Within PET-OMAD-S+D3(BJ) (machine-learned potential), rhombohedral S5SeZr3 (R3) is found to have an average volume per atom of 20.8 Å3/atom.